First-principles data

BaTeS₃ (Pnma, orthorhombic) was studied in r²SCAN+rVV10, where its crystal density equals 4.25 g cm⁻³, its decomposition energy ΔEd (compound minus competing phases) equals -33 meV/atom and its cohesive energy (E_coh) equals 3.88 eV per atom.
Within r²SCAN, Ta₄NbV₃ (Pmmm, orthorhombic) is found to have a crystal density of 12.10 g cm⁻³, a decomposition energy ΔEd (compound minus competing phases) of 82 meV/atom, a cohesive energy (E_coh) of 6.53 eV per atom and a DOS at the Fermi level of 1.30 per eV per atom.
Within revTPSS, Co3NiSi8 (Pm-3m) is found to have a crystal density of 5.10 g cm⁻³ and a DOS at the Fermi level of 0.27 per eV per atom.
BaLa₂In₂O₇ (P4₂/mnm, tetragonal) was studied in r²SCAN, where its crystal density equals 6.85 g cm⁻³, its decomposition energy ΔEd (compound minus competing phases) equals -6 meV/atom and its cohesive energy (E_coh) equals 5.70 eV per atom.
RhCu₂ (P3̄m1, trigonal) was studied in vdW-DF-cx, where its crystal density equals 10.29 g cm⁻³, its decomposition energy ΔEd (compound minus competing phases) equals 45 meV/atom and its DOS at the Fermi level equals 0.89 per eV per atom.
Within r²SCAN+rVV10, Ag3Ge5P6 (I-43m) is found to have a crystal density of 5.29 g cm⁻³, a decomposition energy ΔEd (compound minus competing phases) of -16 meV/atom and a cohesive energy (E_coh) of 3.70 eV per atom.
Within r²SCAN+rVV10, YCCl (C2/m, monoclinic) is found to have a crystal density of 3.82 g cm⁻³, a decomposition energy ΔEd (compound minus competing phases) of 17 meV/atom, a cohesive energy (E_coh) of 6.00 eV per atom and a DOS at the Fermi level of 0.24 per eV per atom.
Within r²SCAN+rVV10, Ag2HgGeTe4 (I-4) is found to have a crystal density of 6.55 g cm⁻³, a decomposition energy ΔEd (compound minus competing phases) of 7 meV/atom and a cohesive energy (E_coh) of 2.73 eV per atom.
Within r²SCAN, Zr₄Pd₂N (Fd3̄m, cubic) is found to have a crystal density of 8.08 g cm⁻³, a cohesive energy (E_coh) of 6.12 eV per atom and a DOS at the Fermi level of 0.644 per eV per atom.
Within r²SCAN, Pt3Bi2Se2 (C2/m) is found to have a crystal density of 11.93 g cm⁻³, a decomposition energy ΔEd (compound minus competing phases) of 26 meV/atom, a cohesive energy (E_coh) of 4.14 eV per atom and a DOS at the Fermi level of 0.27 per eV per atom.
Within r²SCAN, Zr₃₂C₃₁ (Pm3̄m, cubic) is found to have a crystal density of 6.53 g cm⁻³, a decomposition energy ΔEd (compound minus competing phases) of 0 meV/atom, a cohesive energy (E_coh) of 7.64 eV per atom and a DOS at the Fermi level of 0.14 per eV per atom.
Within r²SCAN, YScO₂(O₂) (Cm, monoclinic) is found to have a crystal density of 4.67 g cm⁻³ and a decomposition energy ΔEd (compound minus competing phases) of 70 meV/atom.